Computed values

Calculations on Ag on Ga's site in zinc-blende GaAs in F-43m (charge -2) with PBEsol yield an Ag-As bond length (4 nearest As atoms) of 2.48 angstrom and a radial force constant k_r between Ag and each of its 4 nearest As neighbours of 5.4 eV/Å².